Calculated properties

SrCu3S2O2 in Amm2 was studied in MACE-MPA-0 (machine-learned potential) (remark: doubtful: the cell and its end members may not have kept one structure), where its ΔH_mix relative to SrCu3O4 (Cmmm) and SrCu3S4 (Cmmm) equals 103.6 meV atom⁻¹.